DFT results

| compound | symmetry | lab value | functional | remark | result |
|---|---|---|---|---|---|
| chalcopyrite LiGaTe2 | I-42d | - | r2SCAN+rVV10 | - | E_above_hull 0.0 meV/atom; cohesion energy 3.13 eV atom⁻¹; ρ 4.67 g/cm³; heat of formation with spin-orbit effects included -0.709 eV atom⁻¹ |
| matlockite lead chlorofluoride | - | density = 7.05 g/cm³ (matlockite), formation enthalpy = -534 kJ/mol, or -1.84 eV/atom (tetragonal) | r2SCAN | - | E_above_hull 0.0 meV/atom; cohesion energy 3.70 eV atom⁻¹; ρ 7.09 g/cm³; heat of formation with spin-orbit effects included -1.913 eV atom⁻¹ |
| Ag5(BF4)2F4 | P-1 | - | r2SCAN | - | E_above_hull 14 meV/atom; cohesion energy 4.00 eV atom⁻¹; ρ 5.26 g/cm³ |
| CoGaV<sub>3</sub>Se<sub>8</sub> | R3m | - | r2SCAN | - | E_above_hull 0.0 meV/atom; cohesion energy 4.01 eV atom⁻¹; ρ 5.68 g/cm³ |
| NdCuW<sub>2</sub>O<sub>8</sub> | P-1 | - | r2SCAN | 4f levels left out | E_above_hull 35 meV/atom; ρ 7.16 g/cm³; heat of formation with spin-orbit effects included -2.406 eV atom⁻¹ |
| pyrite-type ruthenium disulfide | Pa-3 | cohesive energy = 4.88 eV per atom, density = 6.248 g/cm³ (pyrite, 298 K, X-ray diffraction) | r2SCAN | - | E_above_hull 0.0 meV/atom; cohesion energy 4.77 eV atom⁻¹; ρ 6.14 g/cm³ |
| beta-lithium arsenate | - | density = 3.07 g/cm³ (orthorhombic, 288 K) | r2SCAN | - | E_above_hull 0.0 meV/atom; cohesion energy 4.46 eV atom⁻¹; ρ 3.20 g/cm³ |
| Ag<sub>2</sub>MgGeO<sub>4</sub> | I-4 | - | r2SCAN | - | E_above_hull 42 meV/atom; cohesion energy 4.32 eV atom⁻¹; ρ 5.70 g/cm³ |